Calculations on Co4AgCu3 in I4/mmm (+2.4% uniaxial strain along [001]) with r²SCAN+rVV10 yield a density of states N(E) averaged over approximately EF ± 0.2 eV of 0.469 states/eV per atom, a spin polarization around the Fermi energy of -43.95 % and a highest spin moment of any atom of 1.981 Bohr magnetons. With DFT-LDA, we obtain for Cu4ZrSrSi4 in P4mm (same cell size and shape as SrZrPd4Si4) a density of states N(E) averaged over approximately EF ± 0.2 eV of 0.291 states/eV per atom.